Relaxed structures from a DFT study of an ordered monolayer of the carboxylic acid C13H26O2 (R-COOH → RCOO* + ½ H2, R = dodecyl) on bare Ti(0001)

They can include metastable forms, forms that only their symmetry keeps from distorting, and reference structures, such as a clean host or a free molecule. Many lattices were held, and may come from another functional. Learned potentials proposed many of the starting structures, and made any amorphous part.

A slab (26 C, 50 H, 4 O and 28 Ti atoms), relaxed in rev-vdW-DF2 with the first 14 atoms held:
108
Lattice="-10.2465 2.5354 0 0 -5.0707 0 0 0 42" pbc="T T F"
Ti -5.855 -3.381 1
Ti -2.928 -3.381 1
Ti 0 -3.381 1
Ti -7.319 -0.845 1
Ti -4.391 -0.845 1
Ti -1.464 -0.845 1
Ti -8.783 1.69 1
Ti -1.464 -4.226 3.313
Ti -8.783 -1.69 3.313
Ti -5.855 -1.69 3.313
Ti -2.928 -1.69 3.313
Ti 0 -1.69 3.313
Ti -7.319 0.845 3.313
Ti -4.391 0.845 3.313
Ti -7.24 -0.871 5.648
Ti -1.277 -0.759 5.637
Ti -8.738 1.559 5.648
Ti -2.92 -3.627 5.706
Ti -0.155 -3.32 5.657
Ti -4.549 -0.778 5.679
Ti -5.766 -3.277 5.751
Ti -2.944 -1.689 7.623
Ti -8.839 -1.629 7.681
Ti -10.187 0.828 7.882
Ti -7.345 0.857 7.853
Ti -4.381 0.901 8.041
Ti -1.441 -4.324 8.051
Ti -5.943 -1.691 8.082
O -7.632 -2.578 9.105
O -3.095 -0.227 9.149
O -9.982 2.428 9.147
O -4.289 -2.259 9.203
C -8.777 1.681 9.485
C -3.056 -1.619 9.639
H -7.374 -0.304 10.524
H -1.576 -3.532 10.886
C -8.749 1.3 10.945
C -2.71 -1.703 11.087
H -9.661 0.704 11.139
H -1.864 -1.009 11.232
C -7.513 0.474 11.306
H -6.608 1.11 11.265
H -3.187 -3.766 11.587
C -2.312 -3.09 11.59
H -8.816 -2.857 11.574
H -3.555 -1.307 11.692
H -6.284 -1.836 12.118
H -8.534 -0.829 12.694
C -7.609 -0.218 12.663
H -0.595 -4.874 12.785
H -0.81 -2.341 12.945
C -6.404 -1.113 12.949
H -5.482 -0.499 12.949
C -1.684 -3.02 12.983
C -1.237 -4.371 13.535
H -7.715 0.534 13.47
H -5.203 -3.505 13.727
H -2.395 -2.551 13.69
H -2.117 0.043 13.674
H -7.437 -2.476 14.271
C -6.511 -1.869 14.272
H -4.386 -2.163 14.535
C -5.311 -2.772 14.551
H -9.653 1.472 14.65
H -9.827 -1.078 14.7
C -0.467 -4.259 14.85
H -6.626 -1.145 15.103
C -0.018 -0.536 15.41
H -4.139 -0.113 15.36
H -1.09 -3.739 15.603
H -0.904 -1.177 15.58
C -5.404 -3.507 15.887
H -6.34 0.974 15.916
H -3.279 -3.84 16.117
C -4.216 0.644 16.166
H -8.569 -2.327 16.528
H -8.438 0.221 16.562
H -5.49 -2.765 16.705
C -9.468 2.122 16.707
H -3.023 -1.738 17.022
C -9.047 0.779 17.301
H -10.069 -2.394 17.454
C -4.298 -0.058 17.521
H -9.946 0.159 17.477
H -5.234 -0.648 17.573
C -3.104 -0.966 17.814
H -2.17 -0.374 17.754
H -4.379 0.705 18.32
H -7.337 1.503 18.409
H -7.336 -1.029 18.558
C -8.263 0.928 18.604
H -1.824 -3.292 18.708
H -4.102 -2.26 19.226
C -3.181 -1.649 19.18
C -7.904 -0.398 19.27
H -8.852 1.541 19.314
C -1.964 -2.522 19.486
H -1.043 -1.917 19.524
H -8.832 -0.959 19.495
H -3.292 -0.877 19.965
H -6.158 0.323 20.317
H -2.065 -3.038 20.454
H -6.16 -2.196 20.576
C -7.091 -0.223 20.553
C -6.753 -1.545 21.238
H -7.653 0.422 21.251
H -7.67 -2.095 21.508
H -6.173 -1.387 22.161

A slab (26 C, 50 H, 4 O and 28 Ti atoms), relaxed in rev-vdW-DF2 with the first 14 atoms held:
108
Lattice="-10.2465 2.5354 0 0 -5.0707 0 0 0 42" pbc="T T F"
Ti -5.855 -3.381 1
Ti -2.928 -3.381 1
Ti 0 -3.381 1
Ti -7.319 -0.845 1
Ti -4.391 -0.845 1
Ti -1.464 -0.845 1
Ti -8.783 1.69 1
Ti -1.464 -4.226 3.313
Ti -8.783 -1.69 3.313
Ti -5.855 -1.69 3.313
Ti -2.928 -1.69 3.313
Ti 0 -1.69 3.313
Ti -7.319 0.845 3.313
Ti -4.391 0.845 3.313
Ti -5.85 -3.324 5.604
Ti -8.867 1.698 5.612
Ti -2.93 -3.388 5.7
Ti -7.196 -0.905 5.702
Ti -4.358 -0.927 5.709
Ti -1.399 -0.9 5.74
Ti -10.157 -0.753 5.706
Ti -7.322 0.888 7.718
Ti -1.504 -4.177 7.848
Ti -8.71 -1.725 7.85
Ti -4.529 0.776 7.822
Ti -5.843 -1.757 8.006
Ti -2.871 -1.69 7.97
Ti -10.086 0.846 7.993
O -8.548 -0.076 9.093
O -3 0.282 9.124
O -4.142 -2.727 9.182
O -6.201 -0.112 9.215
C -2.881 -3.395 9.514
C -7.39 -0.868 9.521
H -6.273 -2.965 10.735
H -0.933 -4.703 10.817
C -2.51 -3.218 10.979
C -7.53 -1.232 10.983
H -1.916 -2.291 11.076
H -8.506 -1.745 11.089
C -1.727 -4.408 11.535
C -6.409 -2.147 11.47
H -5.454 -1.588 11.477
H -3.432 -3.071 11.568
H -7.584 -0.305 11.592
H -2.412 -0.203 11.598
H -5.329 0.644 12.433
H -0.278 -3.414 12.803
C -6.655 -2.774 12.843
H -10.109 1.673 12.771
H -7.6 1.718 12.817
C -1.09 -4.16 12.9
C -5.499 -3.691 13.245
H -4.572 -3.089 13.303
C -0.544 -0.382 13.503
H -1.832 -3.714 13.592
H -6.798 -1.988 13.609
H -1.382 -1.094 13.643
H -4.353 -0.996 14.044
H -6.596 0.028 14.537
C -5.671 0.636 14.565
H -9.192 -2.06 14.683
H -8.945 0.484 14.674
C -10.055 2.333 14.829
C -4.472 -0.263 14.867
H -3.548 0.348 14.858
C -9.57 1.011 15.422
H -5.808 1.361 15.391
H -0.473 -4.765 15.556
H -0.194 -2.186 15.603
H -3.243 -2.64 15.678
H -5.482 -1.622 16.216
C -4.563 -1.003 16.199
H -2.43 -1.266 16.437
C -3.348 -1.885 16.483
H -7.893 1.817 16.52
H -7.734 -0.715 16.582
C -8.776 1.178 16.716
H -4.68 -0.268 17.02
C -8.318 -0.144 17.33
H -2.111 -4.248 17.358
H -9.388 1.731 17.454
H -9.203 -0.768 17.558
C -3.414 -2.587 17.839
H -4.332 -3.206 17.889
H -1.276 -2.848 18.043
C -2.195 -3.461 18.133
H -6.583 0.642 18.353
H -6.508 -1.895 18.491
H -3.519 -1.825 18.636
C -7.48 0.037 18.595
H -0.927 -0.729 19.056
C -7.043 -1.278 19.238
H -8.051 0.634 19.332
C -2.231 -4.111 19.516
H -7.939 -1.862 19.524
H -3.154 0.355 19.608
H -0.081 -4.398 19.75
C -1.012 0.083 19.798
H -5.247 -0.522 20.169
H -2.309 -3.321 20.286
H -5.209 -3.053 20.418
C -6.152 -1.085 20.465
H -1.064 -0.381 20.796
C -5.747 -2.402 21.126
H -6.676 -0.447 21.2
H -6.635 -2.955 21.473
H -5.093 -2.238 21.996

A slab (28 Ti atoms), relaxed in rev-vdW-DF2 with the first 14 atoms held:
28
Lattice="-10.2465 2.5354 0 0 -5.0707 0 0 0 42" pbc="T T F"
Ti -5.855 -3.381 1
Ti -2.928 -3.381 1
Ti 0 -3.381 1
Ti -7.319 -0.845 1
Ti -4.391 -0.845 1
Ti -1.464 -0.845 1
Ti -8.783 1.69 1
Ti -1.464 -4.226 3.313
Ti -8.783 -1.69 3.313
Ti -5.855 -1.69 3.313
Ti -2.928 -1.69 3.313
Ti 0 -1.69 3.313
Ti -7.319 0.845 3.313
Ti -4.391 0.845 3.313
Ti -5.881 -3.367 5.695
Ti -2.9 -3.402 5.689
Ti -0.03 -3.399 5.691
Ti -4.412 -0.889 5.689
Ti -7.295 -0.836 5.693
Ti -1.466 -0.825 5.693
Ti -8.771 1.644 5.689
Ti -8.778 -1.712 7.796
Ti -2.92 -1.708 7.821
Ti -0.006 -1.709 7.825
Ti -4.395 0.825 7.801
Ti -1.462 -4.242 7.879
Ti -5.862 -1.709 7.866
Ti -7.308 0.826 7.861
